{"formula": "TaNiSi4", "sg": "R-3m", "xc": "PET-OMAD-S (machine-learned potential)", "bulk modulus B [GPa]": 154}